DFT results

## LaMnSbO6 (space group No. 149), at 600 K
r²SCAN+U results
cutoff frequency for 50% of the phonon heat transport: 72 cm⁻¹
cutoff frequency for 90% of the phonon heat transport: 233 cm⁻¹

## NbP2O7 (space group P21), at 300 K
r2SCAN meta-GGA results
cutoff frequency for 50% of the phonon heat transport: 59 cm⁻¹
cutoff frequency for 90% of the phonon heat transport: 202 cm⁻¹

## Nb2Ru3Sn2 (space group No. 160), at 300 K
r2SCAN meta-GGA results
cutoff frequency for 50% of the phonon heat transport: 71 cm⁻¹
cutoff frequency for 90% of the phonon heat transport: 170 cm⁻¹

## quartz-type BAsO4, at 300 K
r2SCAN meta-GGA results
cutoff frequency for 50% of the phonon heat transport: 75 cm⁻¹
cutoff frequency for 90% of the phonon heat transport: 173 cm⁻¹

## β-GaS (space group P63/mmc), at 600 K
r²SCAN+rVV10 results
cutoff frequency for 50% of the phonon heat transport: 70 cm⁻¹
cutoff frequency for 90% of the phonon heat transport: 130 cm⁻¹

## ZnMnGa4Se8 (space group No. 5), at 600 K
r²SCAN+rVV10 results
cutoff frequency for 50% of the phonon heat transport: 36 cm⁻¹
cutoff frequency for 90% of the phonon heat transport: 71 cm⁻¹

## La2Cl5 (space group No. 11), at 300 K
r²SCAN+rVV10 results
cutoff frequency for 50% of the phonon heat transport: 41 cm⁻¹
cutoff frequency for 90% of the phonon heat transport: 88 cm⁻¹

## Y2PdO4 (space group No. 61), at 600 K
r2SCAN meta-GGA results
cutoff frequency for 50% of the phonon heat transport: 82 cm⁻¹
cutoff frequency for 90% of the phonon heat transport: 353 cm⁻¹

## Cs3AuGe4 (space group Pmmn), at 300 K
r2SCAN meta-GGA results
cutoff frequency for 50% of the phonon heat transport: 20 cm⁻¹
cutoff frequency for 90% of the phonon heat transport: 51 cm⁻¹

## YAgSeS (space group No. 35), at 300 K
r2SCAN meta-GGA results
cutoff frequency for 50% of the phonon heat transport: 32 cm⁻¹
cutoff frequency for 90% of the phonon heat transport: 136 cm⁻¹

## BaSrMn2O5 (space group No. 123), at 300 K
r²SCAN+U results
cutoff frequency for 50% of the phonon heat transport: 69 cm⁻¹
cutoff frequency for 90% of the phonon heat transport: 264 cm⁻¹

## CuNiF4 (space group No. 14), at 600 K
r²SCAN+U results
cutoff frequency for 50% of the phonon heat transport: 79 cm⁻¹
cutoff frequency for 90% of the phonon heat transport: 209 cm⁻¹

## MgTiSiO5 (space group No. 9), at 300 K
r2SCAN meta-GGA results
cutoff frequency for 50% of the phonon heat transport: 80 cm⁻¹
cutoff frequency for 90% of the phonon heat transport: 295 cm⁻¹

## CoAsS (space group No. 29), at 300 K
r2SCAN meta-GGA results
cutoff frequency for 50% of the phonon heat transport: 106 cm⁻¹
cutoff frequency for 90% of the phonon heat transport: 209 cm⁻¹

## Sr2LaCu2GaO7 (space group No. 46), at 300 K
r2SCAN meta-GGA results
cutoff frequency for 50% of the phonon heat transport: 58 cm⁻¹
cutoff frequency for 90% of the phonon heat transport: 328 cm⁻¹

## RuPSe (space group No. 14), at 600 K
r2SCAN meta-GGA results
cutoff frequency for 50% of the phonon heat transport: 94 cm⁻¹
cutoff frequency for 90% of the phonon heat transport: 170 cm⁻¹